DFT results

SevenNet-0 (machine-learned potential) predicts that Al5P4As (space group I-4m2) has a formation energy of -0.62 eV/atom. PBE gives Al2 As1 Ga1 P2 (space group Cm) (+3% (001) biaxial strain) a lattice constant a of 21.07 Å, a lattice constant b of 4.056 Å, a lattice constant c of 6.394 Å, a density of 3.166 g/cm³, a mean distance to the nearest neighbour of 2.424 Å and a shortest distance from Ga to its first shell of neighbours of 2.401 Å. PBEsol gives V5CN4 (space group R-3m) (+1% biaxial strain in the (11-20) plane) a density of states within about 0.2 eV of the Fermi level of 0.741 states/eV per atom, an energy relative to the unstrained cell of 3.423 meV/atom and a mean in-plane stress, positive in tension of 6.257 GPa. EAM (force field) gives Co1 Ni1 (space group Fd-3m) an energy relative to the R-3m order of 33.13 meV/atom. PBEsol gives C1 N1 Ti1 V1 (space group P4/mmm) (under uniaxial strain of +1% in the [001] direction) (remark: doubtful) an energy relative to the unstrained cell of 1.972 meV/atom. PET-OMat-S (machine-learned potential) predicts that C1 N1 Ti2 (space group Pmm2) (+2.4% (100) biaxial strain) has an energy relative to the unstrained cell of 15.81 meV/atom and a mean in-plane stress, positive in tension of 9.494 GPa. PBEsol gives Zr2GeO6 (space group Immm) (on the lattice of Zr2NbO6) a calculated band gap of 0.63 eV. MACE-MPA-0 (machine-learned potential) predicts that C1 Co3 Sc1 (space group Pm-3m) has a formation energy of -0.28 eV/atom.